Computed values

## normal spinel In2MgS4
DFT-r2SCAN results
NN Mg–S separation: 2.47 Å
NN In–S separation: 2.63 Å

## Cu2HgSiSe4 in I-42m
DFT-r2SCAN results
NN Si–Se separation: 2.31 Å
NN Cu–Se separation: 2.41 Å
NN Hg–Se separation: 2.69 Å

## UAsSe in P4/nmm
DFT-r2SCAN results
nearest-neighbour spacing d(As–As): 2.83 Å
NN U–Se separation: 2.97 Å

## TaI2Cl2 in Immm
r2SCAN+rVV10 results
NN Ta–Cl separation: 2.32 Å
NN Ta–I separation: 2.75 Å

## Ga2MgSe4 in I-4
r2SCAN+rVV10 results
NN Ga–Se separation: 2.41 Å
NN Mg–Se separation: 2.57 Å

## Fe6Sr4O13 in Iba2
r2SCAN+U results
NN Fe–O separation: 1.84 Å
NN Sr–O separation: 2.48 Å

## Sr2PO3N in Pnma
DFT-r2SCAN results
NN P–O separation: 1.57 Å
NN P–N separation: 1.58 Å
NN Sr–O separation: 2.45 Å

## MgKBO3 in P2_13
DFT-r2SCAN results
NN B–O separation: 1.37 Å
NN Mg–O separation: 2.10 Å
NN K–O separation: 2.75 Å

## beta-SnF2 in P212121
DFT-r2SCAN results
NN Sn–F separation: 2.08 Å

## MnS2O4As2F12 in Fdd2
r2SCAN+U results
NN S–O separation: 1.43 Å
NN As–F separation: 1.71 Å
NN Mn–F separation: 2.13 Å

## PdHo2BaO5 in P4/mbm
DFT-r2SCAN results
NN Pd–O separation: 2.00 Å
NN Ho–O separation: 2.21 Å
NN Ba–O separation: 2.92 Å

## SrRh2(P2O7)2 in P-1
DFT-r2SCAN results
NN P–O separation: 1.50 Å
NN Rh–O separation: 2.01 Å
NN Sr–O separation: 2.46 Å

## RbNaMgP2O7 in Cmc21
DFT-r2SCAN results
NN P–O separation: 1.50 Å
NN Mg–O separation: 1.94 Å
NN Na–O separation: 2.25 Å
NN Rb–O separation: 2.99 Å

## CuK2Cs4Si2O8 in P4_2/mnm
DFT-r2SCAN results
NN Si–O separation: 1.63 Å
NN Cu–O separation: 1.96 Å
NN K–O separation: 2.71 Å
NN Cs–O separation: 2.99 Å

## MnOF in C2/m
r2SCAN+U results
NN Mn–O separation: 1.86 Å
NN Mn–F separation: 1.94 Å

## TiNi4GeO8 in F-43m
r2SCAN+U results
NN Ge–O separation: 1.79 Å
NN Ti–O separation: 1.83 Å
NN Ni–O separation: 2.05 Å

## MoMg3N4 in C2/m
DFT-r2SCAN results
NN Mo–N separation: 1.84 Å
NN Mg–N separation: 2.05 Å

## V4SiTe4S4 in F-43m
DFT-r2SCAN results
NN V–S separation: 2.31 Å
NN Si–Te separation: 2.50 Å

## Al2C3N6 in R-3c
DFT-r2SCAN results
NN C–N separation: 1.22 Å
NN Al–N separation: 1.98 Å

## YBiB2O6 in R-3
DFT-r2SCAN results
NN B–O separation: 1.38 Å
NN Y–O separation: 2.27 Å
NN Bi–O separation: 2.39 Å

## Mg2TeO5 in C2/c
DFT-r2SCAN results
NN Te–O separation: 1.88 Å
NN Mg–O separation: 1.97 Å

## Bi2LuO4Br in P4/mmm
DFT-r2SCAN results
NN Bi–O separation: 2.22 Å
NN Lu–O separation: 2.35 Å
NN Bi–Br separation: 3.47 Å

## ordered Hg0.5Zn0.5Te in Cm
r2SCAN+rVV10 results
NN Zn–Te separation: 2.63 Å
NN Hg–Te separation: 2.81 Å

## Al2MgS4 in R-3m
r2SCAN+rVV10 results
NN Al–S separation: 2.16 Å
NN Mg–S separation: 2.54 Å

## Ni3Yb2B6 in Cmmm
DFT-r2SCAN results
nearest-neighbour spacing d(B–B): 1.74 Å
NN Ni–B separation: 2.11 Å
NN Yb–B separation: 2.71 Å

## Ruddlesden–Popper TiLaLiO4
DFT-r2SCAN results
NN Ti–O separation: 1.77 Å
NN Li–O separation: 2.00 Å
NN La–O separation: 2.39 Å

## ordered Cs2K0.5Li0.5FeF6 in R-3m
r2SCAN+U results
NN Fe–F separation: 1.92 Å
NN Li–F separation: 2.03 Å
NN K–F separation: 2.54 Å
NN Cs–F separation: 3.16 Å

## γ-MnO2 in C2/m
r2SCAN+U results
NN Mn–O separation: 1.88 Å

## Nb3S2 in I4/mmm
r2SCAN+rVV10 results
NN Nb–S separation: 2.55 Å

## brezinaite (Cr3S4)
DFT-r2SCAN results
NN Cr–S separation: 2.37 Å

## GdS2 in P2_1/c
DFT-r2SCAN results
nearest-neighbour spacing d(S–S): 2.14 Å
NN Gd–S separation: 2.79 Å

## SrLaFeO4 in I4mm
r2SCAN+U results
NN Fe–O separation: 1.95 Å
NN La–O separation: 2.37 Å
NN Sr–O separation: 2.41 Å